SnCaAs [P4/nmm] by r2SCAN+rVV10 → Drude plasma frequency 4.34 eV, RMS Fermi velocity 8.86 ×10⁵ m/s, product of resistivity and mean free path 25.5 ×10⁻¹⁶ Ω m², plasma frequency along the direction where it is lowest 2.02 eV, maximum plasma frequency 5.12 eV, best-axis ρλ 19.4 ×10⁻¹⁶ Ω m²
In5Ag5Mg2 [Pmmm] by r2SCAN → Drude plasma frequency 6.26 eV, RMS Fermi velocity 10.1 ×10⁵ m/s, product of resistivity and mean free path 13.4 ×10⁻¹⁶ Ω m², plasma frequency along the direction where it is lowest 5.37 eV, maximum plasma frequency 7.03 eV, best-axis ρλ 11.0 ×10⁻¹⁶ Ω m²
Ba2GeTeSe5 [Cmc2_1] by r2SCAN+rVV10 → Drude plasma frequency 2.79 eV, RMS Fermi velocity 8.77 ×10⁵ m/s, product of resistivity and mean free path 55.6 ×10⁻¹⁶ Ω m², plasma frequency along the direction where it is lowest 0.29 eV, maximum plasma frequency 4.81 eV, best-axis ρλ 18.7 ×10⁻¹⁶ Ω m²
Sn2AlAu5 [C2/m] by r2SCAN → Drude plasma frequency 6.33 eV, RMS Fermi velocity 9.81 ×10⁵ m/s, product of resistivity and mean free path 12.8 ×10⁻¹⁶ Ω m², plasma frequency along the direction where it is lowest 5.71 eV, maximum plasma frequency 7.36 eV, best-axis ρλ 9.47 ×10⁻¹⁶ Ω m²
BaNiRhGe2 [I-4m2] by r2SCAN → Drude plasma frequency 3.38 eV, RMS Fermi velocity 3.79 ×10⁵ m/s, product of resistivity and mean free path 17.6 ×10⁻¹⁶ Ω m², plasma frequency along the direction where it is lowest 1.99 eV, maximum plasma frequency 3.90 eV, best-axis ρλ 13.4 ×10⁻¹⁶ Ω m²
InAuAgMg [F-43m] by r2SCAN → Drude plasma frequency 7.90 eV, RMS Fermi velocity 14.1 ×10⁵ m/s, product of resistivity and mean free path 11.6 ×10⁻¹⁶ Ω m²
Al3GaSr4 [Pmm2] by r2SCAN → Drude plasma frequency 2.78 eV, RMS Fermi velocity 3.65 ×10⁵ m/s, product of resistivity and mean free path 25.1 ×10⁻¹⁶ Ω m², plasma frequency along the direction where it is lowest 1.87 eV, maximum plasma frequency 3.39 eV, best-axis ρλ 16.5 ×10⁻¹⁶ Ω m²
Ir9RuFe2 [P4/mmm] by r2SCAN → Drude plasma frequency 4.04 eV, RMS Fermi velocity 3.33 ×10⁵ m/s, product of resistivity and mean free path 11.4 ×10⁻¹⁶ Ω m², plasma frequency along the direction where it is lowest 3.33 eV, maximum plasma frequency 4.35 eV, best-axis ρλ 9.91 ×10⁻¹⁶ Ω m²
Cu2Ag7 [I4/mmm] by r2SCAN → Drude plasma frequency 8.66 eV, RMS Fermi velocity 13.2 ×10⁵ m/s, product of resistivity and mean free path 8.84 ×10⁻¹⁶ Ω m², plasma frequency along the direction where it is lowest 8.59 eV, maximum plasma frequency 8.82 eV, best-axis ρλ 8.73 ×10⁻¹⁶ Ω m²
SnAs3 [R-3m] by r2SCAN → Drude plasma frequency 3.94 eV, RMS Fermi velocity 8.04 ×10⁵ m/s, product of resistivity and mean free path 26.5 ×10⁻¹⁶ Ω m², plasma frequency along the direction where it is lowest 3.64 eV, maximum plasma frequency 4.47 eV, best-axis ρλ 20.8 ×10⁻¹⁶ Ω m²
CoTa4Si [I422] by r2SCAN → Drude plasma frequency 2.46 eV, RMS Fermi velocity 2.20 ×10⁵ m/s, product of resistivity and mean free path 19.7 ×10⁻¹⁶ Ω m², plasma frequency along the direction where it is lowest 2.28 eV, maximum plasma frequency 2.78 eV, best-axis ρλ 15.7 ×10⁻¹⁶ Ω m²
Sn9Mg2O13 [C2/m] by r2SCAN → Drude plasma frequency 3.18 eV, RMS Fermi velocity 11.4 ×10⁵ m/s, product of resistivity and mean free path 55.7 ×10⁻¹⁶ Ω m², plasma frequency along the direction where it is lowest 0.07 eV, maximum plasma frequency 5.50 eV, best-axis ρλ 18.6 ×10⁻¹⁶ Ω m²
Sr2Zn2Si [C2/m] by r2SCAN → Drude plasma frequency 2.26 eV, RMS Fermi velocity 3.64 ×10⁵ m/s, product of resistivity and mean free path 37.7 ×10⁻¹⁶ Ω m², plasma frequency along the direction where it is lowest 1.74 eV, maximum plasma frequency 2.72 eV, best-axis ρλ 28.0 ×10⁻¹⁶ Ω m²
SnCu2P [Pmmn] by r2SCAN → Drude plasma frequency 6.27 eV, RMS Fermi velocity 7.62 ×10⁵ m/s, product of resistivity and mean free path 10.2 ×10⁻¹⁶ Ω m², plasma frequency along the direction where it is lowest 5.73 eV, maximum plasma frequency 6.54 eV, best-axis ρλ 9.33 ×10⁻¹⁶ Ω m²
PdIr3Sr2Ge4 [P-4m2] by r2SCAN → Drude plasma frequency 3.63 eV, RMS Fermi velocity 3.86 ×10⁵ m/s, product of resistivity and mean free path 15.5 ×10⁻¹⁶ Ω m², plasma frequency along the direction where it is lowest 1.77 eV, maximum plasma frequency 4.27 eV, best-axis ρλ 11.6 ×10⁻¹⁶ Ω m²
Ca2Zn2Ga3 [C2/m] by r2SCAN → Drude plasma frequency 4.66 eV, RMS Fermi velocity 6.32 ×10⁵ m/s, product of resistivity and mean free path 15.4 ×10⁻¹⁶ Ω m², plasma frequency along the direction where it is lowest 4.15 eV, maximum plasma frequency 5.13 eV, best-axis ρλ 12.5 ×10⁻¹⁶ Ω m²